* NiInO₃ [P6₃/mmc]: PW91 (remark: doubtful) N(E) within ~0.2 eV of EF 0.480 states/eV per atom
* Al₂In₄P₃Sb₃ [P3m1], +2.25% uniaxial strain along [0001]: PBE strain energy 4.027 meV per atom, uniaxial stress σ (positive in tension) 1.954 GPa